Co3Y2Ge [No. 166]; PBEsol; DOS within ~0.4 eV of E_F: 1.113 states/eV per atom
BiCa2S [No. 166], P(S), substituted fraction x = 1/7; HSE06; DOS within ~0.4 eV of E_F: 0.069 states/eV per atom
Cu8Ni [No. 139], Li(Cu) (next to 10 Cu and 2 Ni), substituted fraction x = 1/24; r2SCAN; DOS within ~0.4 eV of E_F: 0.353 states/eV per atom
InAu2Pd [No. 119], neutral Pd(In), 32-site supercell; r2SCAN; DOS within ~0.4 eV of E_F: 0.335 states/eV per atom
CoScP [No. 157], neutral V(Co), 27-site supercell; rMS-RPBEl; DOS within ~0.4 eV of E_F: 0.339 states/eV per atom; degree of spin polarisation around E_F: -22.61 %; total spin magnetic moment of the cell: 8.144 μ_B; highest spin moment of any atom: 1.178 μ_B
TiNi2Cu [Pmmn]; HSE06; DOS within ~0.4 eV of E_F: 0.377 states/eV per atom
Al4In3MgSr2 [No. 115]; rVV10; DOS within ~0.4 eV of E_F: 0.291 states/eV per atom
ordered Hf1.5Zr0.5Rh [No. 99], W(Zr), substituted fraction x = 1/4; PBEsol; DOS within ~0.4 eV of E_F: 0.708 states/eV per atom